Computed values

When a Mo atom occupying a Pd lattice site (Mo(Pd)) in L12 Pd3Sn in Pm-3m, No. 221 (1 in every 24 substituted) is calculated with MS1 (remark: doubtful: it includes the strain energy of another functional's geometry), the substitution energy E_sub is 1.96 eV.
When C2Hf3S2Sc in P3m1, No. 156 is calculated with MACE-MPA-0 (machine-learned potential) (remark: without LO-TO splitting), the highest-frequency Γ mode without LO–TO splitting is 468 cm⁻¹.